Computed values

r2SCAN gives the ZrHfC(101) surface [C2/m, no. 12] a WF of 3.6 eV.